First-principles data

Task: estimate the r2SCAN result for La₂NiRu in Pm3̄m, cubic.
Answer: density 8.18 g/cm³, cohesive energy 4.86 eV/atom and states at Fermi level 0.33 per eV per atom

Q: What does r2SCAN+rVV10 give for Lu₂SnSe₄ in Fd3̄m, cubic?
A: The density is 6.34 g/cm³ and the cohesive energy is 4.89 eV/atom.

Q: What does r2SCAN give for Sc₃MgNi₂Ag in P4/nmm, tetragonal?
A: The density is 5.13 g/cm³, the energy above competing phases is 23 meV/atom, the cohesive energy is 4.04 eV/atom and the states at Fermi level is 0.64 per eV per atom.

Q: What does r2SCAN+rVV10 give for BaGePoO₆ in P312, trigonal?
A: The density is 6.19 g/cm³, the energy above competing phases is 38 meV/atom and the cohesive energy is 4.64 eV/atom.

Task: estimate the optB86b-vdW result for BiBr₃ in C2/m, monoclinic.
Answer: density 5.26 g/cm³ and energy above competing phases -298 meV/atom
In experiments on BiBr3 (P21/c), the density is 5.7 g/cm³ (298 K).

Task: estimate the r2SCAN result for LaThNi₄ in P4/nmm, tetragonal.
Answer: density 9.31 g/cm³, energy above competing phases 30 meV/atom, cohesive energy 5.06 eV/atom and states at Fermi level 0.41 per eV per atom

Task: estimate the r2SCAN+rVV10 result for ZrS₃ in P2₁/m, monoclinic.
Answer: density 3.72 g/cm³, energy above competing phases -92 meV/atom and cohesive energy 5.24 eV/atom
Experiment gives it a density of 3.66 g/cm³ (monoclinic, 298 K).

Task: estimate the r2SCAN result for CaAl4 in I4/mmm.
Answer: density 2.34 g/cm³, energy above competing phases 1 meV/atom, cohesive energy 3.51 eV/atom and states at Fermi level 0.28 per eV per atom
Measurements on CaAl4 (phase not stated) find a density of 2.33 g/cm³ (X-ray density).

Task: estimate the PBE result for D023-ZrGa₃ in I4/mmm, tetragonal.
Answer: density 7.13 g/cm³, energy above competing phases -64 meV/atom, cohesive energy 4.01 eV/atom and states at Fermi level 0.25 per eV per atom

Q: What does r2SCAN+rVV10 give for TlF in Pbcm, orthorhombic?
A: The density is 9.07 g/cm³, the energy above competing phases is -239 meV/atom and the cohesive energy is 3.51 eV/atom.
When it is measured, the density is 8.36 g/cm³ (293 K) and the cohesive energy is 582 kJ/mol (heats of formation).

Q: What does r2SCAN+rVV10 give for Hf₂N₂Po in Immm, orthorhombic?
A: The density is 10.07 g/cm³, the energy above competing phases is 74 meV/atom and the cohesive energy is 6.62 eV/atom.

Task: estimate the PBE result for NaLiSe in P63/mmc.
Answer: density 2.93 g/cm³, energy above competing phases 49 meV/atom and cohesive energy 2.90 eV/atom

Task: estimate the r2SCAN result for LiAl₂PN₄ in I4̄2m, tetragonal.
Answer: density 3.13 g/cm³ and cohesive energy 5.21 eV/atom

Task: estimate the r2SCAN result for θ-CuGa₂.
Answer: density 7.40 g/cm³, energy above competing phases 20 meV/atom, cohesive energy 3.27 eV/atom and states at Fermi level 0.24 per eV per atom

Task: estimate the r2SCAN+rVV10 result for HfSeS in I4/m.
Answer: density 6.02 g/cm³ and cohesive energy 5.76 eV/atom

Q: What does optB86b-vdW give for GaAlPSe in R3̄m, rhombohedral?
A: The density is 3.76 g/cm³ and the energy above competing phases is 8 meV/atom.

Q: What does r2SCAN give for Al4SiO4 in Cmc21?
A: The density is 2.38 g/cm³, the energy above competing phases is 191 meV/atom and the cohesive energy is 5.64 eV/atom.

Task: estimate the r2SCAN result for Pr₃ZnPO₄ in R3̄m, rhombohedral.
Answer: density 6.33 g/cm³ and energy above competing phases 31 meV/atom

Task: estimate the r2SCAN result for Ni₂Al₂Si in P3m1, trigonal.
Answer: density 5.13 g/cm³, energy above competing phases -12 meV/atom, cohesive energy 4.83 eV/atom and states at Fermi level 0.19 per eV per atom

Q: What does rev-vdW-DF2 give for Ge₂SeS in P2₁/m, monoclinic?
A: The density is 4.78 g/cm³ and the energy above competing phases is 10 meV/atom.

Task: estimate the r2SCAN result for DyIrGe₂ in Immm, orthorhombic.
Answer: density 11.01 g/cm³, energy above competing phases -29 meV/atom and states at Fermi level 0.29 per eV per atom

Q: What does r2SCAN give for Nb₄Ni₃Si₄ in Pm, monoclinic?
A: The density is 6.98 g/cm³, the energy above competing phases is 113 meV/atom, the cohesive energy is 5.95 eV/atom and the states at Fermi level is 0.41 per eV per atom.

Task: estimate the r2SCAN+rVV10 result for YAuTe2 in C2/m.
Answer: density 6.90 g/cm³ and cohesive energy 4.17 eV/atom

Task: estimate the r2SCAN result for Ca₂La₂Ni₆H in Cm, monoclinic (no spin).
Answer: density 6.34 g/cm³, cohesive energy 4.07 eV/atom and states at Fermi level 0.659 per eV per atom